Task: estimate the r2SCAN result for the (001) surface of Mo3 Nb4 Ru1 [No. 47] (outermost layer NbMo, subsurface NbMo and NbMo).
Answer: work function 4.50 eV

Task: estimate the r2SCAN result for the (11-1) surface of Ba2SrRhO6 [C2/m] (ending in O over 2 Ba and, on the other side, ending in O over SrRhO2).
Answer: mean surface energy 0.84 J/m² and mean tensile surface stress averaged over directions 0.6 N/m

Q: What does r²SCAN+rVV10 with HSE06 band edges give for F on Te's site in AgMg2InTe4 [I-42m]?
A: The unpaired electrons (charge +1) is 0.00, the unpaired electrons (charge 0) is 1 and the unpaired electrons (charge -1) is 0.00.

Task: estimate the r2SCAN result for the (10-10) surface of B82-Zr₂Al (outermost layer a half-occupied layer of Zr, subsurface ZrAl).
Answer: tensile surface stress averaged over directions 0.9 N/m

Task: estimate the r²SCAN+rVV10 with HSE06 band edges result for Te on Sb's site in Sr5Al2Sb6 [Pnma] (site 8d at 0.17 0.56 0.17, in the growth that favours it most) (remark: further charges may be stable).
Answer: formation energy with Fermi level in mid gap 1.20 eV

Q: What does HSE06 give for the Hᵢ defect in diniobium pentoxide [No. 1]?
A: The transition level above valence band (+1/0) is 3.04 eV and the transition level below conduction band (+1/0) is 0.01 eV.

Task: estimate the HSE06 result for the (111) surface of B2 Mg3 O8 Pt1 [No. 12] (outermost layer O, subsurface a half-occupied layer of Mg₂B₂, 2 O, O and MgPt, from the bulk band edges).
Answer: electron affinity 3.72 eV

Task: estimate the r²SCAN+rVV10 with HSE06 band edges result for the V_Cd defect in Ag2 Cd1 S2 Se2 Sn1 [No. 42].
Answer: unpaired electrons (charge 0) 0.00, unpaired electrons (charge -1) 1 and unpaired electrons (charge -2) 0.00

Q: What does r²SCAN with HSE06 band edges give for interstitial H in Na14Cd2O9 [P-3] (in the growth that favours it most)?
A: The formation energy with Fermi level at valence band top (charge +1) is -1.53 eV, the formation energy with Fermi level at valence band top (charge 0) is 1.27 eV and the formation energy with Fermi level at valence band top (charge -1) is 4.60 eV.

Q: What does r²SCAN with HSE06 band edges give for the Hᵢ defect in N3 Sc2 Y1 [No. 164] (Δμ at the growth limit of lowest defect ΔHf)?
A: The formation energy with Fermi level at valence band top (charge +1) is 0.46 eV and the formation energy with Fermi level at valence band top (charge 0) is 1.37 eV.

Q: What does r2SCAN give for Y2C3 [I-43d]?
A: The nearest neighbours (C–C) is 1.33 Å and the nearest neighbours (Y–C) is 2.51 Å.

Q: What does r2SCAN give for the Ba–Sr antisite pair in ordered Ba₀.₈₇₅Sr₀.₁₂₅TiO₃ [No. 107] (charge: 0)?
A: The energy to exchange two nearby atoms is -0.01 eV.